Computed values

- non-crystalline HfO2 with 6.7 surface OH groups per square nanometer, reaction Hf(NMe2)4 → HfC8H24N4(H)* (in which the surface's O-H bond parts, with what it took from the surface in brackets; Hf(NMe2)4 = tetrakis(dimethylamido)hafnium) at a full inhibitor layer of CF3COOH (bound by CF3COOH + OH* → C2O2F3* + H2O; 4.2 per nm²), less one molecule per cell,, slab cell with a surface area of 1.19 nm²: HSE06-D3(BJ)//r²SCAN+rVV10 (remark: not checked against measurements; one patch of a glass that a learned potential made) ΔE_r for forming the adsorbed products from the non-interacting reactants -1.02 eV
- CHOH(ads) → CH(ads) + OH(ads) on Ir(111): rev-vdW-DF2 (remark: not checked against measurements) ΔE_r (each adsorbed species calculated separately) -0.32 eV